DFT results

Li2O3Zr(010) surface in No. 65, 19.0 Å film by vdW-DF-cx => ionization energy 5.94 eV
GaI5Na4(010) surface in No. 12, 9.1 Å film by N12 => ionization energy 5.01 eV
S6Sn2Te in No. 162, nanosheet, 1 layer by rev-vdW-DF2 => ionization energy 6.29 eV
SScSe(100) surface in No. 2, 11.2 Å film by HISS (remark: doubtful: the k-mesh, or the interpolation on it, may be too coarse) => ionization energy 5.26 eV
BaLaNO(100) surface in No. 29, 7.4 Å film by DFT-PBEsol => ionization energy 2.06 eV
OZn(001) surface in No. 62, 10.4 Å film by DFT-PBEsol => ionization energy 5.39 eV; vs experiment: OZn (P63mc): ionisation energy 7.4 eV
ordered Sn0.25Ge0.75Se0.75Te0.25(11-20) surface in No. 160, 6.1 Å film by DFT-PBEsol => ionization energy 4.70 eV
MgPb2Se4Sn(010) surface in No. 12, 4.2 Å film by DFT-r2SCAN => ionization energy 5.10 eV
Ag2CaLi2P2(10-11) surface in No. 166, 10.9 Å film by DFT-PBEsol => ionization energy 3.54 eV
CNiO5 in No. 1, nanosheet, 1 layer by r²SCAN+rVV10 (remark: doubtful: the run may have ended in a false, metastable or unconverged electronic or spin state) => ionization energy 6.65 eV
As2Zn(001) surface in No. 96, 19.3 Å film by DFT-r2SCAN => ionization energy 4.90 eV
BaBiCdPSr(010) surface in No. 36, 17.0 Å film by DFT-r2SCAN => ionization energy 2.25 eV
ordered Cd0.5Zn0.5S0.75Te0.25(11-20) surface in No. 160, 8.1 Å film by WC => ionization energy 5.53 eV
Ca2VO4, (010) film, about 14 Å thick (on the ordered crystal's own axes) by BEEF-vdW => ionization energy 2.85 eV
Al4As3GaN2(11-20) surface in No. 160, 7.3 Å film by DFT-PBEsol (remark: doubtful: the cells may differ in a second way, such as a distortion that only some of them made, so their differences needn't come from the stated change) => ionization energy 5.05 eV
Mg2Pb3S4Se(11-20) surface in No. 166, 8.0 Å film by vdW-DF-cx (remark: doubtful: the cells may differ in a second way, such as a distortion that only some of them made, so their differences needn't come from the stated change) => ionization energy 4.96 eV
BiIn3Te6 in No. 11, nanosheet, 1 layer by v2-sregTM => ionization energy 4.56 eV
Al2SiTe(110) surface in No. 122, 6.3 Å film by HISS => ionization energy 5.56 eV
Ba2HfS2Se2(100) surface in No. 139, 12.3 Å film by BEEF-vdW => ionization energy 4.65 eV
GaNiO3, (001) thin film, about 9 Å thick ({0001} on the underlying hexagonal axes) by SCAN+rVV10 => ionization energy 5.85 eV
Pt3S8Sn in No. 10, nanosheet, 1 layer by DFT (LDA) => ionization energy 6.37 eV
O4ScTa in No. 10, nanosheet, 3 layers by DFT (LDA) => ionization energy 8.33 eV
Au2BaP4(100) surface in No. 70, 4.9 Å film by DFT-r2SCAN => ionization energy 3.83 eV
Br3ClGeRb2(100) surface in No. 71, 12.9 Å film by rMS-RPBEl => ionization energy 4.61 eV
BGaNP, nanosheet by DFT-r2SCAN => ionization energy 5.54 eV
La2OS2(010) surface in No. 36, 22.9 Å film by MVS => ionization energy 5.04 eV
BaGaSnSb3 in P21/m, (010) surface, 9.0 Å film by DFT-PBEsol => ionization energy 3.99 eV
Hg2MgSe3(100) surface in No. 44, 10.8 Å film by DFT-r2SCAN => ionization energy 5.84 eV
F6IrK(11-20) surface in No. 166, 3.8 Å film by DFT-r2SCAN => ionization energy 7.18 eV
CsNaS2Zn(001) surface in No. 15, 8.2 Å film by DFT-r2SCAN => ionization energy 4.50 eV
Br6Cs2Mn, (111) thin film, about 12 Å thick (on the ordered crystal's own axes), with Rb for the outermost Cs by DFT-HSE06 => ionization energy 6.86 eV
S2Zr, (001) thin film, about 13 Å thick, with O for the outermost S by DFT-PBEsol => ionization energy 5.28 eV